Calculated properties

formula; space group; method; result
SnAl2; P-3m1, trigonal; PBEsol; "electronic density of states near the Fermi level (within about 0.2 eV) 0.486 states/eV per atom; avg. Fermi velocity vF 13.42 10⁵ m/s"
MnPtPdNi5; Pmmm, orthorhombic; PBE; "electronic density of states near the Fermi level (within about 0.2 eV) 1.446 states/eV per atom; DOS spin polarization near EF -39.15 %; largest atomic spin magnetic moment 3.292 μ_B"